We ran r²SCAN on a complex of an Y dopant on a Hf site and a missing O atom (YHf–VO) in monoclinic HfO2 (O site with 3 Hf ligands, mean bond length 2.08 Å, net spin moment 0 μB when the charge is +1 and 1 μB when it is 0, metastable geometry at charge 0) (remark: the host also self-traps holes; such barriers missed their lab check, and real ones can be far lower) and found that its classical thermal barrier for hole capture from the 1D configuration-coordinate model, starting charge state 0 is 0.91 eV and its Marcus barrier for hole capture in charge state 0 is 0.72 eV.